First-principles data

Formula  Space group  System  Theory  Remark  Result
HfO2  C2/m, #12  +0.8% equibiaxial strain in (100)  r2SCAN  -  energy relative to the unstrained cell 1.550 meV/atom; mean in-plane stress, positive in tension 2.307 GPa
ZrMnAu  C2/m, #12  biaxially strained by -3% in the (010) plane, cell otherwise fixed  PBEsol  doubtful  energy relative to the unstrained cell 32.05 meV/atom